Crystal  Space group  System  Method  Result
manganese iron aluminum oxide Mn₂FeAlO₆  #1  -  r²SCAN+U  bulk modulus 199 GPa
yttrium phosphide Y₄P₃  #166  -  r²SCAN+rVV10  elastic constant (C11) 137 GPa; elastic constant (C12) 44.5 GPa; elastic constant (C13) 40.4 GPa; elastic constant (C33) 108 GPa; elastic constant (C44) 41.7 GPa; elastic constant (C14) -2.6 GPa
RbLiFeBr4  I-4  -  r²SCAN+U+rVV10 shifted to the HSE06 gap  onset of direct absorption at 1 per μm 3.94 eV; calculated onset above band gap 0.28 eV; onset of direct absorption at 10 per μm 5.19 eV; direct absorption at 589 nm 0.00 per μm; efficiency of an ideal solar cell 0.5 μm thick by direct absorption 0.2 %
YIrCu  Imma  193Ir Mössbauer spectrum  r2SCAN  isomer shift against Ir metal (Ir) 0.92 mm/s
C8H5BrO4  P-1  -  r²SCAN+rVV10 shifted to the HSE06 gap  refractive index at long wavelengths 1.83; electronic permittivity 3.34; refractive index at 589 nm 1.89; birefringence at long wavelengths 0.461; birefringence at 589 nm 0.516; Abbe number 19
intermetallic Co₁₄IrPt  #123  -  r2SCAN  plasma frequency 5.50 eV; rms Fermi velocity 4.13 ×10⁵ m/s; resistivity times mean free path 9.12 ×10⁻¹⁶ Ω m²; lowest plasma frequency 5.48 eV; highest plasma frequency 5.51 eV; resistivity times mean free path along best axis 9.08 ×10⁻¹⁶ Ω m²
CrRuPt2  P4/mmm  -  r2SCAN  nearest neighbours (Cr–Ru) 2.71 Å; nearest neighbours (Pt–Pt) 2.71 Å
ordered ScIn₁.₅Al₀.₅  #65  -  r2SCAN  field gradient Vzz (Sc) 0.67 ×10²¹ V/m²; field gradient's asymmetry (Sc) 0.98; quadrupole coupling size (Sc) 3.57 MHz; highest NQR line (Sc) 0.686 MHz; field gradient Vzz (Al) -2.56 ×10²¹ V/m²; field gradient's asymmetry (Al) 0.77
SrCaAgZn  Amm2  -  r2SCAN  resistivity times mean free path along worst axis 24.3 ×10⁻¹⁶ Ω m²
yttrium carbide Y₁₅C₁₉  #128  -  r2SCAN  states at the Fermi level 0.25 per eV per atom
F1 Ge6 Sr10  #121  -  r2SCAN  hydrostatic bulk modulus 34.5 GPa
intermetallic Mg₃HfPt₂  #26  -  r2SCAN  interband ε2 (0.5 eV) 94; interband ε2 (0.75 eV) 71; interband ε2 (1 eV) 41; interband ε2 (1.25 eV) 31; interband ε2 (1.5 eV) 25; interband ε2 (2 eV) 18
Cd1 Na4 Se6 Si2  #5  -  r2SCAN  field gradient Vzz (Cd) 2.06 ×10²¹ V/m²; field gradient's asymmetry (Cd) 0.56; field gradient Vzz (Si) -3.32 ×10²¹ V/m²; field gradient's asymmetry (Si) 0.13
Ag2 Ba1 Se4 Si1  #121  -  r²SCAN+rVV10 shifted to the HSE06 gap  calculated onset above band gap 1.32 eV; onset of direct absorption at 10 per μm 3.10 eV; direct absorption at 589 nm 0.023 per μm; efficiency of an ideal solar cell 0.5 μm thick by direct absorption 5.1 %
intermetallic MgNi₄Sn  #216  -  r2SCAN  nearest neighbours (Ni–Ni) 2.40 Å; nearest neighbours (Mg–Ni) 2.82 Å; nearest neighbours (Ni–Sn) 2.82 Å
C₂H₂CdIN₃S  #60  -  r²SCAN+rVV10  electron mass within layers 3.9 m_e; electron density of states mass 6.3 m_e; effective density of conduction states at 300 K 4e+20 per cm³; distance to the next conduction band 0.00 eV; hole mass 11 m_e; hole mass within layers 28 m_e
strontium aluminum niobium oxide SrAlNbO₅  #15  -  r²SCAN shifted to the HSE06 gap  refractive index at long wavelengths 1.94; electronic permittivity 3.78; refractive index at 589 nm 1.99; birefringence at long wavelengths 0.044; birefringence at 589 nm 0.056; Abbe number 29
indium  #63  -  r2SCAN  formation energy 0.01 eV per atom
H2 Te1 U1  #59  -  HSE06  calculated least direct gap 1.09 eV
lanthanum magnesium silver germanide LaMgAgGe₂  #119  -  r2SCAN  shear modulus 32.3 GPa; Young's modulus 84.5 GPa; Poisson ratio 0.31; density 6.43 g/cm³; hydrostatic bulk modulus 73.4 GPa; universal anisotropy index 0.32
intermetallic Pt₂FeAl  #123  -  r2SCAN  nearest neighbours (Pt–Al) 2.62 Å; nearest neighbours (Pt–Fe) 2.73 Å
Ce1 Na1 Se1 Te1  #160  -  r²SCAN+rVV10  nearest neighbours (Ce–Se) 2.99 Å; nearest neighbours (Na–Se) 3.12 Å; nearest neighbours (Ce–Te) 3.18 Å
potassium cerium scandium sulfide K₄Ce₃ScS₈  #166  -  r²SCAN+rVV10  electrons per atom (filled shells, K 3p) 6.0; band centre from the valence band top (filled shells, K 3p) -14.59 eV; electrons per atom (filled shells, Ce 5d) 1.7; electrons per atom (filled shells, Ce 4f) 1.2; band centre from the valence band top (filled shells, Ce 4f) -0.33 eV; electrons per atom (filled shells, Sc 3d) 1.5
MoSe4I  P-1  -  r²SCAN+rVV10  nearest neighbours (Se–Se) 2.33 Å; nearest neighbours (Mo–Se) 2.54 Å; nearest neighbours (Se–I) 2.94 Å
Nb2 Pd1 S2 Se4  #12  -  r²SCAN+rVV10  colour CIELAB (L*) 68; colour CIELAB (a*) 0.00; colour CIELAB (b*) -1; colour CIELAB (C*) 1
intermetallic CrPt₉Ga₂  #123  -  r2SCAN  sizes of spin moments (with spin-orbit coupling, Cr) 3.06 μB; net spin moment (with spin-orbit coupling) 2.86 μB per formula unit
intermetallic CaLaZn₁₀  #47  -  r2SCAN  states at the Fermi level per eV per atom of its element (Ca 3d) 0.46; states at the Fermi level per eV per atom of its element (La 5d) 0.97; states at the Fermi level per eV per atom of its element (La 4f) 0.092; states at the Fermi level per eV per atom of its element (Zn 3d) 0.007
VNi14Si  P4/mmm  -  r2SCAN  mean Bader basin volume (V) 8.9 Å³; mean Bader basin volume (Ni) 10.7 Å³; mean Bader basin volume (Si) 10.8 Å³
intermetallic Ca₂MgIn₉  #123  -  r2SCAN  bulk modulus 42 GPa
C₁₄H₁₆O₃S  #2  -  r²SCAN+rVV10  mean Bader basin volume (C) 9.3 Å³; mean Bader basin volume (H) 6.6 Å³; mean Bader basin volume (O) 16.4 Å³; mean Bader basin volume (S) 27.1 Å³
SiO2  Fd-3m  -  r2SCAN  elastic constant (C11) 199 GPa; elastic constant (C12) 137 GPa; elastic constant (C44) 86.6 GPa
Ba2Sr3Al6  P-6m2  -  r2SCAN  elastic constant (C11) 61.0 GPa; elastic constant (C12) 21.3 GPa; elastic constant (C13) 19.1 GPa; elastic constant (C33) 59.2 GPa; elastic constant (C44) 16.5 GPa